Simulation summary

Calculations on a neutral vacant P site (VP) (site 1 of 6) in ordered InP0.75As0.25 (Pm) (supercell size: 32 atoms, reference: pure elements) with DFT (LDA) (remark: doubtful: it includes the strain energy of another functional's geometry) yield a defect formation energy of 2.53 eV.
Calculations on K on the Ba site (KBa) in BaMgAu2Al2 (P-3m1) (1 in every 9 substituted) with r2SCAN+SOC yield an electronic density of states near the Fermi level (within about 0.4 eV) of 0.384 states/eV per atom.